CrTi17O36 (001) [Cm, no. 8], on: anion
functional: r2SCAN+U
adsorption energy of H on an anion: -1.65 eV

Na2BiSbO6 (100) [P21/c, no. 14], on: anion
functional: r2SCAN
adsorption energy of H on an anion: -2.20 eV

spinel ZnCo2O4 (311), on: anion
functional: r2SCAN+U
adsorption energy of H on an anion: -2.17 eV

CuIn15O24 (0001) [R-3, no. 148], on: anion
functional: r2SCAN
adsorption energy of H on an anion: -2.03 eV

CuIn4Nb5O20 (010) [P-1, no. 2]
functional: r2SCAN
adsorption energy of H on an anion: -2.30 eV

MgSc5Nb6O24 (2-11) [P-1, no. 2], on: anion
functional: r2SCAN
adsorption energy of H on an anion: -2.91 eV

Ba7Ir2O13 (11-1) [P1, no. 1]
functional: r2SCAN
adsorption energy of H on an anion: -1.39 eV

MnTiO4 (011) [P21212, no. 18], on: anion
functional: r2SCAN+U
adsorption energy of H on an anion: -1.95 eV

alpha-Sr2VO4 (001), on: anion
functional: r2SCAN+U
adsorption energy of H on an anion: -0.10 eV

Rb8Mo3O12(AsO4) [P-1, no. 2], (001) facet, on: anion
functional: r2SCAN
adsorption energy of H on an anion: -2.52 eV

Cs3Mo2O8 (11-1) [C2/m, no. 12], on: anion
functional: r2SCAN+U
adsorption energy of H on an anion: -1.77 eV

CeTi2O6 (110) [C2/m, no. 12], on: anion
functional: r2SCAN+U
adsorption energy of H on an anion: -0.91 eV

CaUO4 [R-3m], (01-12) surface, on: anion
functional: r2SCAN
adsorption energy of H on an anion: -0.92 eV

NiAl3Si2O10 [Pnn2], (110) surface
functional: r2SCAN
adsorption energy of H on an anion: -1.49 eV

Nd10SiO4(AsO4)9 (120) [I-4, no. 82], on: anion
functional: r2SCAN
adsorption energy of H on an anion: -3.02 eV

Cs4Fe5Ge7O24 (100) [P-1, no. 2], on: anion
functional: r2SCAN+U
adsorption energy of H on an anion: -2.58 eV